DFT results

HSE06 (partly with r2SCAN force constants) + T-matrix and Boltzmann transport gives substitutional Ni on the B site (Ni_B) in zinc blende BAs (q = -1, S = 2/2, without phonon–carrier scattering, n_def = 1×10²⁰ cm⁻³) (remark: the same calculation in r2SCAN missed its lab check on dopants that give free carriers; leaves out scattering by the defect's spin or reorientation; from a small supercell, whose images affect the defect strongly; rough, as an atom is too loosely held to be harmonic) an average phonon-defect relaxation rate 1/τ at 1.5 THz, mass mismatch only of 0.097 ns⁻¹, an average phonon-defect relaxation rate 1/τ at 2 THz, mass mismatch only of 0.34 ns⁻¹, an average phonon-defect relaxation rate 1/τ at 3 THz, mass mismatch only of 2.7 ns⁻¹, an average phonon-defect relaxation rate 1/τ at 4 THz, mass mismatch only of 19 ns⁻¹, an average phonon-defect relaxation rate 1/τ at 6 THz, mass mismatch only of 19 ns⁻¹ and an average phonon-defect relaxation rate 1/τ at 8 THz, mass mismatch only of 8.4 ns⁻¹.
r2SCAN + T-matrix and Boltzmann transport predicts that In on C's site in C [Fd-3m] (charge +1, 2 unpaired electrons, no free-carrier scattering, 1e20 defects/cm³) (remark: this method missed its lab check on dopants that give free carriers; leaves out scattering by the defect's spin or reorientation; rough, as its spin state depends on the k-points) has an average phonon-defect relaxation rate 1/τ at 4 THz, mass mismatch only of 5.6 ns⁻¹, an average phonon-defect relaxation rate 1/τ at 6 THz, mass mismatch only of 93 ns⁻¹, an average phonon-defect relaxation rate 1/τ at 8 THz, mass mismatch only of 930 ns⁻¹, an average phonon-defect relaxation rate 1/τ at 12 THz, mass mismatch only of 110 ns⁻¹, an average phonon-defect relaxation rate 1/τ at 16 THz, mass mismatch only of 61 ns⁻¹ and an average phonon-defect relaxation rate 1/τ at 24 THz, mass mismatch only of 76 ns⁻¹.
HSE06 (partly with r2SCAN force constants) + T-matrix and Boltzmann transport predicts that substitutional P on the O site (P_O) in MgO (neutral charge state, 1 unpaired electron, defect concentration 1 × 10²⁰ cm⁻³) (remark: the same calculation in r2SCAN missed its lab check; leaves out scattering by the defect's spin or reorientation; the change in the bonds probably reaches beyond the atoms calculated) has an average phonon-defect relaxation rate 1/τ at 2 THz, mass mismatch only of 0.034 ns⁻¹, an average phonon-defect relaxation rate 1/τ at 3 THz, mass mismatch only of 0.18 ns⁻¹, an average phonon-defect relaxation rate 1/τ at 4 THz, mass mismatch only of 0.60 ns⁻¹, an average phonon-defect relaxation rate 1/τ at 6 THz, mass mismatch only of 3.7 ns⁻¹, an average phonon-defect relaxation rate 1/τ at 8 THz, mass mismatch only of 8.7 ns⁻¹ and an average phonon-defect relaxation rate 1/τ at 12 THz, mass mismatch only of 20 ns⁻¹.
PBEsol (partly with r2SCAN force constants) + T-matrix and Boltzmann transport predicts that Au on In's site in bixbyite In2O3 [Ia-3] (S6-symmetric In site, charge +2, no free-carrier scattering, 1e20 defects/cm³) (remark: the same calculation in r2SCAN missed its lab check on dopants that give free carriers) has an average phonon-defect relaxation rate 1/τ at 0.5 THz, mass mismatch only of 0.0090 ns⁻¹, an average phonon-defect relaxation rate 1/τ at 1 THz, mass mismatch only of 0.17 ns⁻¹, an average phonon-defect relaxation rate 1/τ at 1.5 THz, mass mismatch only of 1.2 ns⁻¹, an average phonon-defect relaxation rate 1/τ at 2 THz, mass mismatch only of 7.2 ns⁻¹, an average phonon-defect relaxation rate 1/τ at 3 THz, mass mismatch only of 30 ns⁻¹ and an average phonon-defect relaxation rate 1/τ at 4 THz, mass mismatch only of 27 ns⁻¹.